Pd₃Rh₂Sc₄ (space group P3̄m1) / r2SCAN meta-GGA / EFG V_zz (Rh): -7.54 ×10²¹ V/m² / asymmetry parameter η of the Rh EFG tensor: 0.00